niobium tungsten oxide (Nb3WO6) (R3) / r²SCAN+D3(BJ)-ATM / ΔE_f -2.19 eV/atom
SnPb6S3Te4 (Cm) / PET-MAD-S 1.6 (machine-learned potential) / ΔE_f -0.53 eV/atom
ordered Cr4Al0.5In0.5 (P-1) / MACE-MPA-0 (machine-learned potential) (remark: not the ground state) / ΔE_f 0.15 eV/atom
Li6Br2ICl3 (P1) / r²SCAN+D3(BJ) (remark: doubtful: it includes the strain energy of another functional's geometry) / ΔE_f -1.95 eV/atom
ordered MoPtSe3.5Te0.5 (P3m1) / r²SCAN+rVV10 (remark: doubtful: a missing or small moment may come from starting with too little spin, or none) / ΔE_f -0.37 eV/atom
rubidium zirconium bromide (Rb2ZrBr6) (Fm-3m) / r²SCAN+D3(BJ) / ΔE_f -2.06 eV/atom
Ca3Ga3Si2TaO14 (P321) / WC (remark: doubtful: it includes the strain energy of another functional's geometry) / ΔE_f -2.66 eV/atom
Y2PtAg intermetallic (Fm-3m) / HSE (remark: doubtful: it includes the strain energy of another functional's geometry) / ΔE_f -0.87 eV/atom